With PBEsol, we obtain for Lu4Pd3PtBi4 (space group P-43m) a polycrystalline shear modulus in the Voigt-Reuss-Hill approximation of 42.20 GPa, an isotropic Young's modulus in the Voigt–Reuss–Hill (VRH) scheme of 110.2 GPa, an elastic tensor component C11 of 146.2 GPa, an elastic tensor component C12 of 69.00 GPa, an elastic tensor component C44 of 44.80 GPa and a Hill-averaged Poisson ratio of 0.306.